Simulation summary

Q: What does HSE06 hybrid DFT give for Hg2MoO4 (Pc)?
A: The V/N is 17.2 Å3/atom.